Calculated properties

We ran PBE on a 2D sheet of Ga6 S1 Se2 Te3 and found that its calculated min. direct gap is 1.110 eV.